Within B2GP-PLYP-D3(BJ)//ωB97X-D3(BJ), the electron-impact fragmentation of MnO2F gas into the cation MnO2⁺ and the atomic anion F⁻ (remark: not checked against measurements; the double hybrid and the other functionals disagree; a ground state's spin is unsure; spin-contaminated; an electronic state is unsure) is found to have a thermochemical threshold energy at 0 K of 13.14 eV.

Within scalar-relativistic LDA, a neutral Li atom interacting with a neutral Cd atom in vacuum (most stable electronic state found, E = 0 for the dissociated atoms) (remark: not checked against measurements) is found to have an interaction energy (1.4 Å apart) of 6.927 eV, an interaction energy (1.5 Å apart) of 4.950 eV, an interaction energy (1.6 Å apart) of 3.551 eV, an interaction energy (1.8 Å apart) of 1.832 eV, an interaction energy (2 Å apart) of 0.758 eV and an interaction energy (2.2 Å apart) of 0.158 eV.

Within ωB97M-V/SMD//B3LYP-D4, the intermediate in the aqueous cleavage of the Si-O bond of Si(OH)3-OGa(OH)2(H2O) (a cluster model of a silicate of Ga) by F⁻ (3 further explicit waters, etchant at 1 mol/L, associative path; at this point: adduct) is found to have a Si-O Wiberg bond order (bond to the leaving group) of 0.46, an intrinsic atomic orbital charge on the central Si of 1.92 e, an intrinsic atomic orbital charge on the leaving O of -0.84 e and a Si-F Wiberg bond order (new bond) of 0.49.

Within CCSD(T)//ωB97X-D3(BJ), Br atom loss from gaseous CH2Br to form CH2 (remark: not checked against measurements) is found to have a bond dissociation energy at 0 K of 3.34 eV.

Within LDA, Pca2₁ HfO2 with Al on 6.25% and V on 6.25% of the cation sites (zero stress, single Hf28Al2V2O64 SQS, single domain, axis 1 ∥ long axis, axis 3 ∥ P (fluorite reference)) (remark: not checked against measurements) is found to have an elastic constant C11 of 337 GPa, an elastic constant C22 of 392 GPa, an elastic constant C33 of 389 GPa, an elastic constant C23 of 132 GPa, an elastic constant C13 of 100 GPa and an elastic constant C12 of 136 GPa.

An O atom (bonded to 2 Ga and 1 Zn; 2.53 Å from the defect) at an O vacancy (charge 0; the missing O was bonded to 2 Ga and 1 Zn; nearest metals Ga at 1.6 Å, Ga at 1.8 Å, Zn at 2.5 Å, Ga at 3.0 Å and Ga at 3.3 Å) in amorphous Ga-Zn oxide (Ga:Zn = 5:1) was studied in r²SCAN (remark: such values missed their lab check; a learned potential made the glass), where its quadrupole coupling C_Q of ¹⁷O equals 5.77 MHz and its field-gradient asymmetry η equals 0.32.

Within HSE06 on r2SCAN geometries, an H atom (nearest O at 0.996 and 2.70 Å; its O has Ga at 1.91 Å (which has 5 O), Ga at 2.02 Å (6 O), Ga at 2.33 Å (5 O)) at interstitial H (charge 0; as a hydroxyl; nearest metals Ga at 2.1 Å, Ga at 2.5 Å, Ga at 2.6 Å, Ga at 3.0 Å and Ga at 3.0 Å) in amorphous Ga2O3 (remark: a learned potential made the glass; it may ionize in a larger cell; this form is never the stable one in HSE06) is found to have a net s spin on the atom (in its PAW sphere) of 0.000 electrons.

Within r2SCAN-D4//ωB97X-D3(BJ), the gas-phase dissociation AlH2(nPr) → AlH(nPr) + H (remark: not checked against measurements) is found to have a bond dissociation energy at 0 K of 3.41 eV.

Within HSE06 band edges on the r2SCAN+rVV10 line-up, a shorted capacitor of wurtzite AlN (0001) between Rh(001) electrodes (8 cation planes thick, fcc Rh strained to fit the film, abrupt single-domain model) (remark: this method missed its lab check) is found to have an electron barrier (interface that the polarization points away from) of 3.39 eV, an electron barrier (interface that the polarization points toward) of 3.33 eV, a hole barrier (interface that the polarization points away from) of 2.28 eV and a hole barrier (interface that the polarization points toward) of 2.34 eV.

An O atom (bonded to 2 In, 1 Ga and 1 Zn; 2.81 Å from the defect) at an O vacancy holding two H (charge +2; as one H on metal and a hydroxyl; the missing O was bonded to 2 In and 1 Zn; nearest metals In at 2.0 Å, In at 2.3 Å, Zn at 2.7 Å, Ga at 3.4 Å and Ga at 3.6 Å) in amorphous InGaZnO4 was studied in HSE06 on r2SCAN geometries (remark: such values missed their lab check; a learned potential made the glass; the structure isn't a minimum in HSE06), where its quadrupole coupling C_Q of ¹⁷O equals 3.35 MHz.

Within r2SCAN on HSE06 geometries, W in an interstitial position in alpha-alumina in R-3c (charge +1, spin 1/2, about Ci symmetry, nucleus: W with 6 O at 2.13 to 2.15 Å and 2 Al at 2.28 Å, part of the defect and with the most spin) (remark: transition-metal guests' couplings missed their lab check; the orbital term is left out, and may be large; the isotropic part lacks core polarization; in a test radical the isotropic part was over 25% off the all-electron value) is found to have an axial ¹⁸³W hyperfine coupling b (A∥ = a + 2b) of 17.9 MHz.

the gas-phase reaction InH2(SH) → InH + H2S was studied in r2SCAN-D4//PBE0-D3(BJ) (remark: not checked against measurements), where its activation enthalpy at 298 K (one step) equals 174.5 kJ/mol.

SiH2OC(CH3)(CHC(CH3)(O)) adsorbed on Co/Si-terminated CoSi(100) was studied in rev-vdW-DF2, where its longest C-C bond length within the adsorbate equals 1.52 Å, its C-O bond length within the adsorbate equals 1.43 Å, its O-Si bond length within the adsorbate equals 1.67 Å and its longest Si-H bond length within the adsorbate equals 1.81 Å.

W on Ca's site in CaF2 in Fm-3m was studied in HSE, where its zero phonon line (hole capture at charge +1) equals 5.77 eV, its relaxation energy (hole capture at charge +1) equals 2.72 eV, its mean phonon energy (hole capture at charge +1) equals 38 meV, its lower bound on the Huang Rhys factor (hole capture at charge +1) equals 71.9, its classical barrier to nonradiative capture (hole capture at charge +1) equals 0.85 eV and its emission peak if radiative (hole capture at charge +1) equals 3.05 eV.

Within DD-RSH-CAM, a Hf-on-As substitution in monoclinic arsenic triselenide (Wyckoff position 4e, coordinated by 3 Se at 2.42 Å on average) (remark: spin-orbit coupling matters here, and is left out; less sure for a partly filled d or f shell; a charge may not be stable; this method missed its lab check) is found to have a transition level above valence band (-2/-3) of 1.94 eV and a transition level below conduction band (-2/-3) of 0.25 eV.

Within rev-vdW-DF2, Al(CH3)2Cp adsorbed on Al/Rh-terminated RhAl(110) is found to have a shortest bond from adsorbate Al to surface Rh of 2.50 Å, a shortest bond from adsorbate Al to surface Al of 2.62 Å, a shortest bond from adsorbate C to surface Rh of 2.25 Å, a shortest bond from adsorbate C to surface Al of 2.31 Å, a longest Al-C bond length within the adsorbate of 2.25 Å and a longest C-C bond length within the adsorbate of 1.51 Å.